compound, symmetry, case, theory, remark, result
trigonal hafnium zirconium carbide (HfZrC2), P-3m1, "neutral Zr(i), simulation box of 36 atoms", r2SCAN-L, -, density of states N(E) averaged over approximately EF ± 0.4 eV 0.210 states/eV per atom
tetragonal KNaGdTaO5, P4/nmm, "S(O) (4-fold site), 1/20 substitution", EV93, -, net spin magnetic moment per cell 28 μB; largest local magnetic moment (spin contribution) 6.749 μB
CoSb2-type IrN2, -, "(001) facet, slab thickness = 6.9 Å", DFT-LDA, -, computed electronic band gap 0.00 eV
In3Al2Sb5, Imm2, "(100) surface, 4.5 Å film", DFT (PBEsol), -, E_vac − E_CBM 3.74 eV
orthorhombic silver copper sulfide (AgCuS), Pnma, -, HSE06 hybrid DFT, doubtful, E_form -0.24 eV/atom
monoclinic Ca5S4Se, C2/m, "(010) facet, slab thickness = 6.0 Å", HSE12s, -, E_vac − E_CBM 2.32 eV
tetragonal Mg-La-Sc compound Mg4La3Sc, P4/mmm, "Li(Mg) (9-fold site), Li doping level: 6.25%", DFT (PBEsol), -, density of states N(E) averaged over approximately EF ± 0.4 eV 1.061 states/eV per atom
monoclinic Mg6SSe5, C2/m, "(010) facet, slab thickness = 17.2 Å", r2SCAN meta-GGA, -, surface energy 0.80 J/m^2
AgCu2AsS4, I-42m, -, HISS, -, computed largest Eg near the Fermi energy 1.712 eV; computed E_LUMO − E_HOMO 1.712 eV
tetragonal Ag-Sn compound AgSn4, P4/nbm, "(101) facet, slab thickness = 8.8 Å", DFT (PBEsol), -, E_vac − EF 4.13 eV
monoclinic LaBiO2Se, P21/m, "(010) facet, slab thickness = 4.1 Å", r2SCAN meta-GGA, -, ionization energy 4.85 eV
monoclinic rubidium iron sulfide (RbFeS2), C2/c, -, DFT-LDA, -, total magnetic moment per atom 0.22 μB/atom